At the LAK on r²SCAN geometries level, an O atom (bonded to 1 Ga and 3 Zn; 3.42 Å from the defect) at an O vacancy (charge +2; the missing O was bonded to 2 Ga and 1 Zn; nearest metals Ga at 1.7 Å, Ga at 2.0 Å, Zn at 2.3 Å, Ga at 2.6 Å and Ga at 2.7 Å) in gallium zinc oxide (amorphous, 1 Ga per 1 Zn) (remark: such values missed their lab check; a learned potential made the glass) shows a C_Q(¹⁷O) of -3.18 MHz.

According to r2SCAN meta-GGA, an O atom (bonded to 2 In, 1 Ga and 1 Zn; 3.97 Å from the defect) at interstitial H (charge -1; as a hydroxyl; nearest metals In at 2.6 Å, In at 2.6 Å, Ga at 2.7 Å, In at 2.7 Å and Ga at 3.0 Å) in amorphous multicomponent oxide with In, Ga and Zn cations in a mole ratio of 3:2:1 (remark: such values missed their lab check; a learned potential made the glass; it may ionize in a larger cell; metals trap two of the electrons, and in HSE06 such forms are almost never as stable as charge +1; the sign means little, as η is near 1) has a C_Q(¹⁷O) of -3.33 MHz and an asymmetry η_Q of the quadrupole coupling tensor of 0.93.

At the r2SCAN meta-GGA level, an O atom (bonded to 3 Ga at 1.86 to 1.90 Å) (the highest in coupling of 4 such) in amorphous Ga₂O₃ (non-defective cell, melt-quench realization 7) (remark: such values missed their lab check; a learned potential made the glass) shows a C_Q(¹⁷O) of 6.74 MHz and an asymmetry η_Q of the quadrupole coupling tensor of 0.30.

According to r2SCAN meta-GGA, an O atom (bonded to 2 In and 1 Ga; 3.27 Å from the defect) at an O vacancy (charge 0; the missing O was bonded to 3 In and 1 Ga; nearest metals In at 1.7 Å, In at 2.0 Å, Ga at 2.4 Å, In at 2.7 Å and In at 3.6 Å) in indium gallium oxide (amorphous, 3 In per 1 Ga) (remark: such values missed their lab check; a learned potential made the glass) has a C_Q(¹⁷O) of 4.23 MHz and an asymmetry η_Q of the quadrupole coupling tensor of 0.34.

According to LAK on r²SCAN geometries, an O atom (bonded to 3 Ga; 3.80 Å from the defect) at an O vacancy with one H 2.2 Å away (charge -1; as H on metal; the missing O was bonded to 3 Ga; the metals nearest to the vacant site are Ga at 1.5 Å, Ga at 1.6 Å, Ga at 2.2 Å, In at 3.2 Å and Ga at 3.4 Å) in indium gallium oxide (amorphous, 1 In per 5 Ga) (remark: such values missed their lab check; a learned potential made the glass; metals trap two of the electrons, and in HSE06 such forms are almost never as stable as charge +1) has a C_Q(¹⁷O) of -5.10 MHz.

According to HSE06 on r²SCAN geometries, an O atom (bonded to 3 Ga; 2.86 Å from the defect) at an O vacancy holding one H (charge +1; as H on metal; the missing O was bonded to 2 Ga and 1 Zn; nearest metals Ga at 1.6 Å, Zn at 2.3 Å, Ga at 2.8 Å, Ga at 2.8 Å and Ga at 3.2 Å) in gallium zinc oxide (amorphous, 5 Ga per 1 Zn) (remark: such values missed their lab check; a learned potential made the glass) has a C_Q(¹⁷O) of 6.30 MHz.

At the r2SCAN meta-GGA level, an O atom (bonded to 2 In and 2 Ga; 3.69 Å from the defect) at an O vacancy holding one H (charge -1; as H on metal; the missing O was bonded to 2 In and 2 Ga; nearest metals Ga at 1.9 Å, In at 2.1 Å, In at 2.2 Å, Ga at 2.3 Å and Ga at 3.6 Å) in amorphous In-Ga oxide (In:Ga = 1:1) (remark: such values missed their lab check; a learned potential made the glass; metals trap two of the electrons, and in HSE06 such forms are almost never as stable as charge +1) shows a C_Q(¹⁷O) of -2.46 MHz and an asymmetry η_Q of the quadrupole coupling tensor of 0.39.

According to HSE06 on r²SCAN geometries, an O atom (bonded to 3 In and 1 Ga; 3.03 Å from the defect) at an O vacancy holding two H (charge 0; as two H on metals; the missing O was bonded to 2 In and 2 Ga; nearest metals Ga at 2.0 Å, Ga at 2.0 Å, In at 2.6 Å, In at 2.6 Å and Ga at 3.5 Å) in indium gallium oxide (amorphous, 2 In per 1 Ga) (remark: such values missed their lab check; a learned potential made the glass) has a C_Q(¹⁷O) of 1.97 MHz.

According to HSE06 on r²SCAN geometries, an O atom (bonded to 2 Ga and 1 Zn; 3.67 Å from the defect) at an O vacancy with two H 3.4 and 5.8 Å away (charge +2; as one H on metal and a hydroxyl; the missing O was bonded to 2 Ga and 1 Zn; the metals nearest to the vacant site are Ga at 1.7 Å, Ga at 2.0 Å, Zn at 2.2 Å, Ga at 3.3 Å and Zn at 3.4 Å) in gallium zinc oxide (amorphous, 2 Ga per 1 Zn) (remark: such values missed their lab check; a learned potential made the glass; includes a lasting rearrangement of the glass) has a C_Q(¹⁷O) of 5.72 MHz.

At the r2SCAN meta-GGA level, an O atom (bonded to 3 In; 3.10 Å from the defect) at an O vacancy (charge +2; the missing O was bonded to 3 In; nearest metals In at 2.5 Å, In at 2.6 Å, In at 2.6 Å, In at 3.4 Å and In at 3.4 Å) in indium zinc oxide (amorphous, 5 In per 1 Zn) (remark: such values missed their lab check; a learned potential made the glass) shows a C_Q(¹⁷O) of 5.94 MHz and an asymmetry η_Q of the quadrupole coupling tensor of 0.66.

At the r2SCAN meta-GGA level, an O atom (bonded to 2 In and 1 Zn; to 2 In and 2 Zn without the defect; 2.54 Å from the defect) at an O vacancy holding one H (charge +1; as H on metal; the missing O was bonded to 3 In and 1 Zn; nearest metals Zn at 2.0 Å, In at 2.1 Å, In at 2.2 Å, In at 2.8 Å and In at 3.5 Å) in indium zinc oxide (amorphous, 2 In per 1 Zn) (remark: such values missed their lab check; a learned potential made the glass) shows a C_Q(¹⁷O) of 4.88 MHz and an asymmetry η_Q of the quadrupole coupling tensor of 0.48.

At the r2SCAN meta-GGA level, an O atom (bonded to 2 In, 1 Ga and 1 Zn; 3.00 Å from the defect) at interstitial H (charge -1; as a hydroxyl; nearest metals Zn at 2.3 Å, Zn at 2.4 Å, In at 2.6 Å, Ga at 2.6 Å and Ga at 2.7 Å) in amorphous multicomponent oxide with In, Ga and Zn cations in a mole ratio of 2:3:1 (remark: such values missed their lab check; a learned potential made the glass; metals trap two of the electrons, and in HSE06 such forms are almost never as stable as charge +1; includes a lasting rearrangement of the glass) shows a C_Q(¹⁷O) of -2.17 MHz and an asymmetry η_Q of the quadrupole coupling tensor of 0.51.

According to HSE06 on r²SCAN geometries, an O atom (bonded to 1 In and 2 Ga; 2.99 Å from the defect) at an O vacancy (charge 0; the missing O was bonded to 3 Ga and 1 Zn; nearest metals Ga at 1.4 Å, Ga at 1.8 Å, Ga at 2.4 Å, Zn at 2.5 Å and Ga at 3.7 Å) in amorphous multicomponent oxide with In, Ga and Zn cations in a mole ratio of 1:4:1 (remark: such values missed their lab check; a learned potential made the glass) has a C_Q(¹⁷O) of 5.73 MHz.

According to LAK on r²SCAN geometries, an O atom (bonded to 1 In and 3 Zn; to 1 In and 4 Zn without the defect; 2.90 Å from the defect) at interstitial H (charge -1; as H on metal; nearest metals Zn at 1.6 Å, Zn at 1.7 Å, Zn at 2.9 Å, Zn at 3.2 Å and Zn at 3.2 Å) in indium zinc oxide (amorphous, 1 In per 5 Zn) (remark: such values missed their lab check; a learned potential made the glass; usually not the lowest form at this charge; includes a lasting rearrangement of the glass) has a C_Q(¹⁷O) of 1.59 MHz.

At the HSE06 on r²SCAN geometries level, an O atom (bonded to 4 In; 3.43 Å from the defect) at interstitial H (charge +1; as a hydroxyl; nearest metals Zn at 2.5 Å, In at 2.8 Å, In at 2.9 Å, In at 2.9 Å and In at 3.0 Å) in amorphous multicomponent oxide with In, Ga and Zn cations in a mole ratio of 10:1:1 (remark: such values missed their lab check; a learned potential made the glass) shows a C_Q(¹⁷O) of -3.28 MHz.

According to LAK on r²SCAN geometries, an O atom (neighbours Zn at 1.92 Å (which has 3 O), In at 2.07 Å (6 O), In at 2.14 Å (4 O); 2.65 Å from the defect) at an O vacancy with one H 2.2 Å away (charge -1; as H on metal; the missing O was bonded to 2 In and 1 Ga; the metals nearest to the vacant site are In at 1.4 Å, In at 1.9 Å, Ga at 2.9 Å, Zn at 3.0 Å and Ga at 3.1 Å) in low-density amorphous structure of InGaZnO₄ at 5.53 grams per cubic centimetre (remark: such values missed their lab check; a learned potential made the glass; it may ionize in a larger cell; metals trap two of the electrons, and in HSE06 such forms are almost never as stable as charge +1) has a C_Q(¹⁷O) of 3.98 MHz and an asymmetry η_Q of the quadrupole coupling tensor of 0.34.